First-principles data

- SrSbF$_5$ (P2$_1$/c): r²SCAN calculated smallest direct gap including spin–orbit coupling (SOC) 4.81 eV
- HgZn3S4 (Pmn21): r²SCAN calculated smallest direct gap including spin–orbit coupling (SOC) 1.75 eV
- BaHfF6 (Cmme): r²SCAN calculated smallest direct gap including spin–orbit coupling (SOC) 7.98 eV
- Cu2MgSiTe3S (Cm, #8): r2SCAN+rVV10 calculated smallest direct gap including spin–orbit coupling (SOC) 1.12 eV
- YBi(AsO$_4$)$_2$ (I$\bar{4}$m2): r²SCAN calculated smallest direct gap including spin–orbit coupling (SOC) 3.40 eV
- CaTa2O6 (Pm-3): r²SCAN calculated smallest direct gap including spin–orbit coupling (SOC) 2.86 eV
- RuTe$_2$ (Pa$\bar{3}$): r²SCAN calculated smallest direct gap including spin–orbit coupling (SOC) 0.50 eV
- Ca$_3$SnTe$_4$ (P4/mmm): r2SCAN+rVV10 calculated smallest direct gap including spin–orbit coupling (SOC) 0.66 eV